First-principles data

K2Mo3O10 (C2/c, monoclinic) by r²SCAN (remark: without LO-TO splitting) -> highest Γ-point phonon frequency 987 cm-1
ordered AuInSe1.5S0.5 (C2, monoclinic) by r2SCAN and r2SCAN+rVV10 -> highest longitudinal-optic (LO) polar mode frequency 343 cm-1